Simulation summary

Compound	Case	Method	Shortest Cu-Rh distance from the solute [Å]	Bader charge of the Cu solute [e]	Voronoi volume of the Cu solute [Å³]
Cu-doped Σ3 (111)[1-10] symmetric tilt grain boundary of fcc Rh	site of lowest segregation energy, one solute atom per 0.75 nm²	r2SCAN	2.68	0.23	13.6